[r2SCAN+rVV10] Pd3S(111) (Cmcm) on SrZrO3(100) (Pm-3m) (remark: this method failed a lab check: work of separation): work of separation = 1.47 J/m²
[r2SCAN+rVV10] Fd-3m TiW(110) [bcc (110)] on C2/m HgCdO2(100) (remark: this method failed a lab check: work of separation): work of separation = 4.66 J/m²
[r2SCAN+rVV10] NiGe(011) (Pnma) on CdS(10-10) (P63mc) (remark: this method failed a lab check: work of separation): work of separation = 0.82 J/m²
[r2SCAN with HSE06 band edges] Mo3Si in contact with Si(110), with segregated Ga (remark: this method failed its lab check): electron barrier = 0.53 eV, hole barrier = 0.59 eV
[r2SCAN+rVV10 with HSE06 band edges] C2/m TaSb2(001) on F-43m TaRuSb(110) (remark: this method failed a lab check: a barrier's change between two metals on one substrate): electron barrier = 0.58 eV, hole barrier = 0.67 eV
[r²SCAN] TaB on Si(111): interface energy = 1.86 J/m²
[r²SCAN] ScB2 on Ge(110): interface energy = 0.95 J/m²
[r²SCAN] Sn in place of Si at the interface of NiSi(001) on Si(001), 1.12×10¹⁴ per cm² (remark: an idealized interface; this method failed its lab check): electron barrier = 0.64 eV, hole barrier = 0.14 eV
[r2SCAN+rVV10] R-3m Pt2Te3(0001) on Fm-3m K2Pt(111): shortest distance across = 3.36 Å, interface dipole = 1.86 eV
[r²SCAN] Rh2P in contact with GaN(000-1): interface energy = 2.32 J/m²
[r2SCAN+rVV10] Sb(0001) on PdCoO2(01−12) (delafossite structure) (remark: this method failed its lab check): work of separation = 0.78 J/m², contact angle = 0 degrees
[r2SCAN with HSE06 band edges] IrSn2 in contact with SiGe(001) (remark: this method failed its lab check): electron barrier = 0.84 eV, hole barrier = 0.19 eV